Simulation summary

Q: What does r2SCAN+rVV10 give for Pb/RuAl(110) (single adatom, bare surface) (remark: this method missed its lab check on barriers; the program warned about an electronic state; the slab's magnetism may be an artefact)?
A: The lowest-barrier direction's hop activation energy is 0.551 eV and the Ed (hopping, second easiest direction) is 0.577 eV.

Q: What does GGA-PBEsol give for a single tungsten adatom on Ta(110) whose surface layer is a quarter Pb (remark: not checked against measurements; the adatom is metastable, as it's lower once it enters or rearranges the surface; the added element's arrangement is assumed)?
A: The lowest-barrier direction's hop activation energy is 1.613 eV.

Q: What does rev-vdW-DF2 give for atomic P on a single SnS2 sheet (1T polytype, isolated adatom) (remark: the same calculation in r2SCAN+rVV10 missed its lab check on barriers)?
A: The lowest-barrier direction's hop activation energy is 0.525 eV.

Q: What does r2SCAN+rVV10 give for a single cobalt adatom on the (111) surface of copper with quarter-monolayer carbon coverage (remark: not checked against measurements; the adatom is metastable, as it's lower once it enters or rearranges the surface; functionals disagree on its spin; the added element's arrangement is assumed)?
A: The lowest-barrier direction's hop activation energy is 1.773 eV.

Q: What does r2SCAN+rVV10 give for one adsorbed N atom on an Ag(100) substrate (remark: this method missed its lab check on barriers)?
A: The lowest-barrier direction's hop activation energy is 1.045 eV.

Q: What does r2SCAN+rVV10 give for a single adsorbed W atom on W(110) surface-alloyed with Mo to 25% of the top layer (remark: not checked against measurements; the added element's arrangement is assumed)?
A: The lowest-barrier direction's hop activation energy is 0.952 eV.

Task: estimate the GGA-PBEsol result for a single Mg atom adsorbed on the H-passivated Ge(100)-2×1 surface with one H per dimer atom (remark: the same calculation in r2SCAN+rVV10 missed its lab check on barriers).
Answer: lowest-barrier direction's hop activation energy 0.328 eV and Ed (hopping, second easiest direction) 0.381 eV

Q: What does GGA-PBEsol give for a single Ru adatom on monolayer h-BN under 3% of biaxial tension (remark: the same calculation in r2SCAN+rVV10 missed its lab check on barriers)?
A: The lowest-barrier direction's hop activation energy is 0.603 eV.